DFT results

Task: estimate the PBE result for ordered InP0.5As0.5 (P-4m2, #115) (biaxially strained by +2% in the (110) plane, cell otherwise fixed).
Answer: strain-induced change in total energy 7.766 meV atom⁻¹ and average in-plane stress (tensile positive) 2.148 GPa

Q: What does rigid-ion Morse (force field) give for ordered Mg0.75Zn0.25O (Cmmm, #65) ((001)-plane biaxial strain: +1.2%)?
A: The strain-induced change in total energy is 2.887 meV atom⁻¹ and the average in-plane stress (tensile positive) is 4.030 GPa.

Q: What does PET-MAD-S 1.6 (machine-learned potential) give for ordered PtSi0.25Ge0.75 (Pm, #6) ((001)-plane biaxial strain: +3%)?
A: The strain-induced change in total energy is 16.18 meV atom⁻¹ and the average in-plane stress (tensile positive) is 4.832 GPa.

Task: estimate the LDA result for 1T-HfS2 (P-3m1) (+2% biaxial strain in the (0001) plane).
Answer: strain-induced change in total energy 8.256 meV atom⁻¹ and average in-plane stress (tensile positive) 3.300 GPa